DFT results

Formula	Case	Functional	Remark	Result
adsorption structure of Mo(CO)6 on bare, non-hydroxylated β-Mo2N(001)	molecular adsorption, coverage 0.69 nm⁻²	rev-vdW-DF2	the surface is metastable, as it has a lower form; at best metastable, as a reacted form is lower in r2SCAN+rVV10	nearest adsorbate Mo–surface Mo bond distance 2.88 Å
oxygen vacancy in amorphous In2O3	-	DFT-r2SCAN	a learned potential made the glass; probably too shallow; leaves out levels buried in the valence band; some of its traps are shallow in r2SCAN, and may ionise in a larger cell	inter-site standard deviation of the occupied defect-state Kohn-Sham eigenvalue, charge 0 0.24 eV